Computed values

Crystal, Case, Theory, Remark, Result
a free-standing (001) film of 6 cation layers cut from polar orthorhombic (Pca21) HfO2, "polar axis c, bare, faces named by its polarization as cut", r2SCAN+rVV10, "this method missed its lab check; the film left that phase as it relaxed, and what it became depends on the search", "(d_1,2 − d_bulk)/d_bulk for cation planes numbered from the +P face 4.6 %; (d_2,3 − d_bulk)/d_bulk for cation planes numbered from the +P face 4.1 %; (d_3,4 − d_bulk)/d_bulk for cation planes numbered from the +P face 3.8 %; (d_4,5 − d_bulk)/d_bulk for cation planes numbered from the +P face 4.1 %; (d_5,6 − d_bulk)/d_bulk for cation planes numbered from the +P face 4.6 %"
a free-standing (001) film of 6 cation layers cut from tetragonal (P42/nmc) Hf0.5Zr0.5O2, "indexed on a 3.6 × 3.6 × 5.2 Å cell, Hf and Zr in alternate planes, with 1 NH3 taken up on each face per 26 Å² cell", r2SCAN+rVV10, "not checked against measurements; the film left that phase as it relaxed, and what it became depends on the search", "interlayer relaxation between cation layers 1 and 2 relative to the bulk (numbered from the surface, averaged over both faces) 3.2 %; interlayer relaxation between cation layers 2 and 3 relative to the bulk (numbered from the surface, averaged over both faces) 3.6 %; interlayer relaxation between cation layers 3 and 4 relative to the bulk (numbered from the surface, averaged over both faces) 2.9 %"
Pca2_1 ZrO₂ (110) slab in vacuum (8 cation layers), "c-axis polarization, 3 HF added to each side of the slab, in-plane cell area 37 Å²", r2SCAN+rVV10, not checked against measurements, "interlayer relaxation between cation layers 1 and 2 relative to the bulk (numbered from the surface, averaged over both faces) 2.8 %; interlayer relaxation between cation layers 2 and 3 relative to the bulk (numbered from the surface, averaged over both faces) -1.5 %; interlayer relaxation between cation layers 3 and 4 relative to the bulk (numbered from the surface, averaged over both faces) 2.2 %; interlayer relaxation between cation layers 4 and 5 relative to the bulk (numbered from the surface, averaged over both faces) -1.1 %"